When ordered In0.5Al0.5N in P-4m2 (on the lattice of GaAlN2) is calculated with DFT (PBEsol), the mean electron mass is 0.23 m_e.
When ZrNI in R-3m (-0.5% biaxial strain in the (0001) plane) is calculated with rev-vdW-DF2, the hole mass (harmonic mean over directions) is 0.630 m_e, the energy relative to the unstrained cell is 0.703 meV/atom and the mean in-plane stress, positive in tension is -1.069 GPa.
We ran DFT (PBEsol) on Zr3Si3N8 in Pm (on the lattice of Ge3Si3N8) and found that its calculated band gap is 1.84 eV.
We ran DFT (PBE) on Sc2GaAl3N6 in C2/m (on the lattice of Sc2InAl3N6) and found that its mean distance to the nearest neighbour is 2.102 Å and its mean distance from the Ga site to its 6 nearest neighbours is 2.157 Å.
We ran SCAN on Hf2Nb3N5 in I4/mmm and found that its density of states within about 0.2 eV of the Fermi level is 0.389 states/eV per atom.
When ordered In0.5Ga0.5N in Pmn21 (+2% biaxial strain in the (001) plane) is calculated with GLLB-SC, the hole mass (harmonic mean over directions) is 0.220 m_e.
When LuFe6Ge3Si3 in P-6m2 (no spin) is calculated with DFT (PBEsol), the energy relative to the ferromagnetic start is 123.2 meV per Fe atom.
When MgCuPCl in Pmm2 (at 3 GPa) is calculated with DFT (PBE), the density of states within about 0.2 eV of the Fermi level is 0.234 states/eV per atom and the mean Fermi velocity is 4.831 10⁵ m/s.
We ran DFT (r2SCAN) on SbNbO4 in P-1 and found that its energy of formation is -2.26 eV/atom.
When LiBeP in P4/nmm (on the lattice of LiBeAs) is calculated with PET-OMat-S (machine-learned potential), the elastic constant C44 is 31.07 GPa, the Poisson's ratio (Hill average) is 0.178, the longitudinal speed of sound in a polycrystal is 6.866 km/s, the transverse speed of sound in a polycrystal is 4.295 km/s and the elastic Debye temperature is 577.9 K.
We ran B3LYP on cubic BaTiO3 in Pm-3m and found that its calculated smallest direct gap is 3.465 eV. Measurements on it find a band gap of 3.41 eV (thermal gap from high-temperature equilibrium conductivity (above 600 C), conductivity minimum vs PO2).
We ran DFT (PBE) on Fe4Co3Ni in Cmmm (-1.5% uniaxial strain along [010]) and found that its volume is 11.5 Å³/atom.